Simulation summary

[PBEsol + Boltzmann transport with electron-phonon scattering] rhodium metal (Rh) in Fm-3m: phonon contribution to the electrical resistivity at 295 K = 4.10 μΩ-cm, electron mean free path λ at 295 K, from the ρλ product and the phonon-limited resistivity = 7.84 nm
[RPBE + Boltzmann transport] CsCl-type InPd (remark: the same calculation in r2SCAN missed its lab check): phonon contribution to the electrical resistivity at 295 K = 19.0 μΩ-cm, phonon contribution to the electrical resistivity at 373 K = 23.8 μΩ-cm, phonon contribution to the electrical resistivity at 673 K = 40.3 μΩ-cm
[r²SCAN + Boltzmann transport with electron-phonon scattering] Au2Nb3 in I4/mmm (remark: this method missed its lab check): ρa(295 K), phonon-limited = 26.2 μΩ-cm, electron-phonon resistivity at 295 K along [001] = 37.8 μΩ-cm, phonon-limited resistivity 3/Tr(σ) at 295 K = 29.2 μΩ-cm, electron mean free path λ at 295 K, from the ρλ product and the phonon-limited resistivity = 4.21 nm
[RPBE + Boltzmann transport] Sc3MgRu2 in P4/mmm (remark: the same calculation in r2SCAN missed its lab check): ρa(295 K), phonon-limited = 14.0 μΩ-cm, electron-phonon resistivity at 295 K along [001] = 10.5 μΩ-cm, direction-averaged phonon-limited resistivity at 295 K = 12.6 μΩ-cm
[r²SCAN + Boltzmann transport] Ga2LiRu in Fm-3m (remark: this method missed its lab check): phonon contribution to the electrical resistivity at 295 K = 23.2 μΩ-cm, phonon contribution to the electrical resistivity at 373 K = 29.5 μΩ-cm, phonon contribution to the electrical resistivity at 673 K = 53.6 μΩ-cm
[PBEsol + Boltzmann transport] CsCl-type RuSc (remark: the same calculation in r2SCAN missed its lab check): phonon contribution to the electrical resistivity at 295 K = 8.11 μΩ-cm, phonon contribution to the electrical resistivity at 373 K = 10.4 μΩ-cm, phonon contribution to the electrical resistivity at 673 K = 18.1 μΩ-cm
[RPBE + Boltzmann transport] α-molybdenum disilicide (remark: the same calculation in r2SCAN missed its lab check): ρa(295 K), phonon-limited = 20.1 μΩ-cm, electron-phonon resistivity at 295 K along [001] = 13.4 μΩ-cm, direction-averaged phonon-limited resistivity at 295 K = 17.2 μΩ-cm
[RPBE + Boltzmann transport with electron-phonon scattering] lanthanum nickel carbide (LaNiC2) in Amm2, axes a < b < c (remark: the same calculation in r2SCAN missed its lab check): ρa(295 K), phonon-limited = 73.6 μΩ-cm, b-axis phonon-limited resistivity at 295 K = 99.3 μΩ-cm, electron-phonon resistivity at 295 K along [001] = 123 μΩ-cm, phonon-limited resistivity 3/Tr(σ) at 295 K = 94.4 μΩ-cm, electron mean free path λ at 295 K, from the ρλ product and the phonon-limited resistivity = 1.84 nm